Al3AsTe3 in Cm by HSE06 + SOC => ni(600 K) 1.5e+15 cm⁻³, ni(900 K) 1.1e+17 cm⁻³